Simulation summary

PBE0-D3(BJ)/SMD//B3LYP-D4 with 12 explicit outer waters gives the dissociation of C3H4N2 into H⁺ and C3H3N2⁻ in aqueous solution (ligand, in any protonation state: imidazole) (remark: the method's mean absolute error on like measurements is 1.6 log units) a negative base-10 logarithm of the acid dissociation constant at 25 °C of 14.0. r2SCAN-D4/SMD//B3LYP-D4 with no outer waters and a literature proton hydration energy gives the loss of H⁺ and H2O from [Cu(H3SiO4)(H2O)5]⁺ to give [Cu(H3SiO4)(OH)(H2O)3] in water (ligand, in any protonation state: silicate) (remark: the same calculation in ωB97M-V/SMD missed its lab check; the method's mean absolute error on like measurements is 4.0 log units) a negative base-10 logarithm of the acid dissociation constant at 25 °C of 5.3. ωB97M-V/SMD//B3LYP-D4 with no outer waters and a literature proton hydration energy predicts that the dissociation of HCO3⁻ into H⁺ and CO3²⁻ in water (ligand, in any protonation state: carbonate) (remark: this method missed its lab check; the method's mean absolute error on like measurements is 3.0 log units) has a negative base-10 logarithm of the acid dissociation constant at 25 °C of 17.7 and a standard Gibbs free energy change for the reaction at 25 °C of 101.0 kJ mol⁻¹. DLPNO-CCSD(T)/CBS//B3LYP-D4 plus ωB97M-V/SMD solvation with no outer waters and a literature proton hydration energy predicts that the loss of H⁺ from the C7H6NO4⁺ cation to give neutral C7H5NO4 in water (ligand, in any protonation state: dipicolinate) (remark: the same calculation in ωB97M-V/SMD missed its lab check; the method's mean absolute error on like measurements is 3.2 log units) has a negative base-10 logarithm of the acid dissociation constant at 25 °C of -3.8. LC-ωPBE-D3(BJ)/SMD//B3LYP-D4 with no outer waters and a literature proton hydration energy gives the protolytic equilibrium [Ce(SO4)2(H2O)5] ⇌ H⁺ + [Ce(SO4)2(OH)(H2O)3]⁻ + H2O in aqueous medium (ligand, in any protonation state: sulfate) (remark: the same calculation in ωB97M-V/SMD missed its lab check; the method's mean absolute error on like measurements is 4.1 log units) a negative base-10 logarithm of the acid dissociation constant at 25 °C of -2.1. PBE0-D3(BJ)/SMD//B3LYP-D4 with no outer waters and a literature proton hydration energy gives the aqueous deprotonation step [TeOF2(OH)3]⁻ → [TeO2F2(OH)2]²⁻ + H⁺ (remark: the same calculation in ωB97M-V/SMD missed its lab check; the method's mean absolute error on like measurements is 4.1 log units) a negative base-10 logarithm of the acid dissociation constant at 25 °C of 13.2. r2SCAN-D4/SMD//B3LYP-D4 with 12 explicit outer waters predicts that the dissociation of C3H6O3 into H⁺ and C3H5O3⁻ in aqueous solution (ligand, in any protonation state: L-lactate) (remark: the method's mean absolute error on like measurements is 2.0 log units) has a negative base-10 logarithm of the acid dissociation constant at 25 °C of 1.0. r2SCAN-D4/SMD//B3LYP-D4 with 12 explicit outer waters predicts that the acid-base equilibrium [MoOF5]⁻ + H2O ⇌ H⁺ + [MoOF5(OH)]²⁻ in water (remark: the same calculation in ωB97M-V/SMD missed its lab check; the method's mean absolute error on like measurements is 2.6 log units) has a negative base-10 logarithm of the acid dissociation constant at 25 °C of 6.4. ωB97M-V/C-PCM//B3LYP-D4 with no outer waters and a literature proton hydration energy gives the aqueous equilibrium [Sb(OH)4(H2O)2]⁺ ⇌ [Sb(OH)5(H2O)] + H⁺ (remark: the same calculation in ωB97M-V/SMD missed its lab check) a negative base-10 logarithm of the acid dissociation constant at 25 °C of -10.1. r2SCAN-D4/SMD//B3LYP-D4 with 12 explicit outer waters gives the acid–base equilibrium [Ga(C2H3N3)(H2O)5]³⁺ ⇌ H⁺ + [Ga(C2H3N3)(OH)(H2O)4]²⁺ in aqueous medium (ligand, in any protonation state: 1,2,4-triazole) (remark: the same calculation in ωB97M-V/SMD missed its lab check; the method's mean absolute error on like measurements is 2.6 log units) a negative base-10 logarithm of the acid dissociation constant at 25 °C of 3.4. ωB97M-V/C-PCM//B3LYP-D4 with no outer waters and a literature proton hydration energy predicts that [Sb(C3H2O4)(OH)(H2O)](aq) + H2O ⇌ [Sb(C3H2O4)(OH)2(H2O)]⁻(aq) + H⁺(aq) (ligand, in any protonation state: malonate) (remark: the same calculation in ωB97M-V/SMD missed its lab check) has a negative base-10 logarithm of the acid dissociation constant at 25 °C of 3.7. ωB97M-V/SMD//B3LYP-D4 with 12 explicit outer waters plus a DLPNO-CCSD(T) correction found without them gives the dissociation of C4H6NO4⁻ into H⁺ and C4H5NO4²⁻ in water (ligand, in any protonation state: L-aspartate) (remark: the method's mean absolute error on like measurements is 1.0 log units) a negative base-10 logarithm of the acid dissociation constant at 25 °C of 9.5. r2SCAN-D4/SMD//B3LYP-D4 with 12 explicit outer waters predicts that the aqueous deprotonation step [BF(OH)3]⁻ → [BOF(OH)2]²⁻ + H⁺ (remark: the same calculation in ωB97M-V/SMD missed its lab check; the method's mean absolute error on like measurements is 2.6 log units) has a negative base-10 logarithm of the acid dissociation constant at 25 °C of 15.0. ωB97M-V/SMD//B3LYP-D4 with 12 explicit outer waters predicts that the aqueous equilibrium [Zr(C2H4NO2)(OH)3(H2O)] ⇌ [Zr(C2H4NO2)(OH)4]⁻ + H⁺ (ligand, in any protonation state: glycinate) (remark: this method missed its lab check; the method's mean absolute error on like measurements is 1.6 log units) has a negative base-10 logarithm of the acid dissociation constant at 25 °C of 7.6 and a standard Gibbs free energy change for the reaction at 25 °C of 43.2 kJ mol⁻¹. ωB97M-V/SMD//B3LYP-D4 with 12 explicit outer waters plus a DLPNO-CCSD(T) correction found without them predicts that the formation of [ZrF3(OH)2(H2O)]⁻ from [ZrF3(OH)(H2O)4] in aqueous solution with release of 2 H2O and one H⁺ (remark: the same calculation in ωB97M-V/SMD missed its lab check; the method's mean absolute error on like measurements is 1.9 log units) has a negative base-10 logarithm of the acid dissociation constant at 25 °C of 4.5. r2SCAN-D4/SMD//B3LYP-D4 with 12 explicit outer waters predicts that the aqueous deprotonation step [Pd(OH)3(H2O)]⁻ → [Pd(OH)4]²⁻ + H⁺ (remark: the same calculation in ωB97M-V/SMD missed its lab check; the method's mean absolute error on like measurements is 2.6 log units) has a negative base-10 logarithm of the acid dissociation constant at 25 °C of 10.0. PBE0-D3(BJ)/SMD//B3LYP-D4 with no outer waters and a literature proton hydration energy gives [MoO2(H2O)4]²⁺(aq) ⇌ [MoO2(OH)(H2O)3]⁺(aq) + H⁺(aq) (remark: the same calculation in ωB97M-V/SMD missed its lab check; the method's mean absolute error on like measurements is 4.1 log units) a negative base-10 logarithm of the acid dissociation constant at 25 °C of -12.3. r2SCAN-D4/SMD//B3LYP-D4 with no outer waters and a literature proton hydration energy gives the aqueous equilibrium [Zn(H2O)6]²⁺ ⇌ [Zn(OH)(H2O)5]⁺ + H⁺ (remark: the same calculation in ωB97M-V/SMD missed its lab check; the method's mean absolute error on like measurements is 4.0 log units) a negative base-10 logarithm of the acid dissociation constant at 25 °C of 9.2. ωB97M-V/SMD//B3LYP-D4 with no outer waters and a literature proton hydration energy predicts that the protolytic equilibrium [Ge(C6H4O2)(OH)2(H2O)] ⇌ [Ge(C6H4O2)(OH)3]⁻ + H⁺ in aqueous medium (ligand, in any protonation state: catecholate) (remark: this method missed its lab check; the method's mean absolute error on like measurements is 4.1 log units) has a negative base-10 logarithm of the acid dissociation constant at 25 °C of -0.2 and a standard Gibbs free energy change for the reaction at 25 °C of -1.1 kJ mol⁻¹. DLPNO-CCSD(T)/CBS//B3LYP-D4 plus ωB97M-V/SMD solvation with no outer waters and a literature proton hydration energy gives the aqueous equilibrium [WO2F2(OH)(H2O)]⁻ ⇌ [WO2F2(OH)2]²⁻ + H⁺ (remark: the same calculation in ωB97M-V/SMD missed its lab check; the method's mean absolute error on like measurements is 4.4 log units) a negative base-10 logarithm of the acid dissociation constant at 25 °C of 11.9. r2SCAN-D4/SMD//B3LYP-D4 with no outer waters and a literature proton hydration energy gives the aqueous equilibrium C2H4O2S ⇌ C2H3O2S⁻ + H⁺ (ligand, in any protonation state: thioglycolate) (remark: the same calculation in ωB97M-V/SMD missed its lab check; the method's mean absolute error on like measurements is 3.4 log units) a negative base-10 logarithm of the acid dissociation constant at 25 °C of 6.1. PBE0-D3(BJ)/SMD//B3LYP-D4 with no outer waters and a literature proton hydration energy gives the aqueous equilibrium [Ir(OH)5(H2O)]⁻ ⇌ [Ir(OH)6]²⁻ + H⁺ (remark: the same calculation in ωB97M-V/SMD missed its lab check; the method's mean absolute error on like measurements is 4.1 log units) a negative base-10 logarithm of the acid dissociation constant at 25 °C of 12.9. r2SCAN-D4/SMD//B3LYP-D4 with no outer waters and a literature proton hydration energy predicts that the loss of H⁺ and H2O from [Co(C3H3O4)(H2O)5]⁺ to give [Co(C3H2O4)(H2O)4] in water (ligand, in any protonation state: malonate) (remark: the same calculation in ωB97M-V/SMD missed its lab check; the method's mean absolute error on like measurements is 4.0 log units) has a negative base-10 logarithm of the acid dissociation constant at 25 °C of 3.2. LC-ωPBE-D3(BJ)/SMD//B3LYP-D4 with no outer waters and a literature proton hydration energy predicts that the protolytic equilibrium [Cu(C2O4)(H2O)4] ⇌ H⁺ + [Cu(C2O4)(OH)(H2O)2]⁻ + H2O in aqueous medium (ligand, in any protonation state: oxalate) (remark: the same calculation in ωB97M-V/SMD missed its lab check; the method's mean absolute error on like measurements is 4.1 log units) has a negative base-10 logarithm of the acid dissociation constant at 25 °C of 8.6. r2SCAN-D4/SMD//B3LYP-D4 with 12 explicit outer waters predicts that the solution-phase equilibrium [Ni(CH2N5)(H2O)5]⁺ ⇄ [Ni(CH2N5)(OH)(H2O)4] + H⁺ (solvent: water) (ligand, in any protonation state: 5-aminotetrazolate) (remark: the same calculation in ωB97M-V/SMD missed its lab check; the method's mean absolute error on like measurements is 2.6 log units) has a negative base-10 logarithm of the acid dissociation constant at 25 °C of 7.2. ωB97M-V/SMD//B3LYP-D4 with 12 explicit outer waters predicts that the dissociation of C4H5O4⁻ into H⁺ and C4H4O4²⁻ in water (ligand, in any protonation state: succinate) (remark: the method's mean absolute error on like measurements is 1.1 log units) has a negative base-10 logarithm of the acid dissociation constant at 25 °C of 4.6 and a standard Gibbs free energy change for the reaction at 25 °C of 26.5 kJ mol⁻¹. ωB97M-V/C-PCM//B3LYP-D4 with no outer waters and a literature proton hydration energy predicts that the aqueous equilibrium [CeF2(H2O)6]⁺ ⇌ [CeF2(OH)(H2O)2] + 3 H2O + H⁺ (remark: the same calculation in ωB97M-V/SMD missed its lab check) has a negative base-10 logarithm of the acid dissociation constant at 25 °C of 14.8. PBE0-D3(BJ)/SMD//B3LYP-D4 with 12 explicit outer waters predicts that the protolytic equilibrium [Cu(C3H2O4)(H2O)3] ⇌ [Cu(C3H2O4)(OH)(H2O)2]⁻ + H⁺ in aqueous medium (ligand, in any protonation state: malonate) (remark: the same calculation in ωB97M-V/SMD missed its lab check; the method's mean absolute error on like measurements is 2.2 log units) has a negative base-10 logarithm of the acid dissociation constant at 25 °C of 8.7. ωB97M-V/SMD//B3LYP-D4 with no outer waters and a literature proton hydration energy gives the protolytic equilibrium [RuO(O2)(OH)2(H2O)] ⇌ [RuO(O2)(OH)3]⁻ + H⁺ in aqueous medium (ligand, in any protonation state: peroxide) (remark: this method missed its lab check; the method's mean absolute error on like measurements is 4.1 log units; a ligand is largely a radical, so the oxidation state is only formal) a negative base-10 logarithm of the acid dissociation constant at 25 °C of 0.8 and a standard Gibbs free energy change for the reaction at 25 °C of 4.6 kJ mol⁻¹. r2SCAN-D4/SMD//B3LYP-D4 with 12 explicit outer waters gives the aqueous equilibrium [Co(C2H7O7P2)(H2O)4]⁺ ⇌ [Co(C2H6O7P2)(H2O)4] + H⁺ (ligand, in any protonation state: 1-hydroxyethane-1,1-diphosphonate) (remark: the same calculation in ωB97M-V/SMD missed its lab check; the method's mean absolute error on like measurements is 2.6 log units) a negative base-10 logarithm of the acid dissociation constant at 25 °C of -1.8. ωB97M-V/SMD//B3LYP-D4 with no outer waters and a literature proton hydration energy gives the protolytic equilibrium [Rh(OH)3(H2O)3] ⇌ [Rh(OH)4(H2O)2]⁻ + H⁺ in aqueous medium (remark: this method missed its lab check; the method's mean absolute error on like measurements is 4.1 log units) a negative base-10 logarithm of the acid dissociation constant at 25 °C of 9.8 and a standard Gibbs free energy change for the reaction at 25 °C of 55.7 kJ mol⁻¹. PBE0-D3(BJ)/SMD//B3LYP-D4 with no outer waters and a literature proton hydration energy gives the aqueous equilibrium [Ti(OH)(H2O)5]²⁺ ⇌ [Ti(OH)2(H2O)4]⁺ + H⁺ (remark: the same calculation in ωB97M-V/SMD missed its lab check; the method's mean absolute error on like measurements is 4.1 log units) a negative base-10 logarithm of the acid dissociation constant at 25 °C of 4.7.